{"compound": "monoclinic HfO2", "system": "point defect C_i, charge +1, spin 1/2, about C1 symmetry, nucleus: Hf with 7 O at 2.04 to 2.32 Å, 3.35 Å from the atom with the most spin", "method": "PBEsol on HSE06 geometries", "remark": "the isotropic part lacks core polarization", "isotropic hyperfine coupling constant of ¹⁷⁷Hf [MHz]": 17.7, "axial hyperfine constant b of hafnium-177 with A∥ = a + 2b [MHz]": 1.31}